Simulation summary

r²SCAN gives an O atom (of a hydroxyl; neighbours Ga at 1.92 Å (which has 4 O), Zn at 2.08 Å (4 O), Zn at 2.22 Å (5 O); H at 0.970 Å; 0.97 Å from the defect) at interstitial H (charge +1; as a hydroxyl; nearest metals Ga at 2.4 Å, Zn at 2.5 Å, Zn at 2.6 Å, Ga at 2.8 Å and Zn at 3.1 Å) in a-GaZnO (Ga:Zn = 1:2) (remark: not checked against measurements; a learned potential made the glass; without the cell's charged background, about 0.2 eV higher per unit of positive charge; with the core hole its sign may differ) a ΔE_B(O 1s, initial state) with respect to the pristine-film O average of 1.59 eV and a ΔE_B(O 1s, initial state) with respect to the same site in the defect-free cell of 2.12 eV.